DFT results

According to DFT (r2SCAN), ScMn6GaSn5 (P-6m2, #187) (remark: metallic, and in good metals electrons carry most of the heat) has a bulk over shear modulus of 1.29, a longitudinal sound speed of 4.35 km/s, a transverse sound speed of 2.68 km/s, a mean sound speed of 2.96 km/s, a Debye temperature of 335 K and a minimum lattice thermal conductivity of 0.78 W/(m K). At the DFT (r2SCAN) level, Ba2RuO5 (P4/mmm, #123) shows a field gradient Vzz (Ba) of 10.1 ×10²¹ V/m², a field gradient's asymmetry (Ba) of 0.29, a quadrupole coupling size (Ba) of 57.9 MHz, a highest NQR line (Ba) of 29.3 MHz, a field gradient Vzz (Ru) of -1.16 ×10²¹ V/m² and a field gradient's asymmetry (Ru) of 0.00. According to r2SCAN+U+rVV10 shifted to the HSE06 gap, MnTeCl6 (C2/m, #12) has a refractive index at 589 nm (along b) of 2.17, a refractive index at 589 nm (at 5° from a) of 2.19 and a refractive index at 589 nm (nearly perpendicular to the ab plane) of 2.32. According to DFT (r2SCAN), K3Yb(PO4)2 (C2/m) has a site moments (Yb) of 0.93 μB.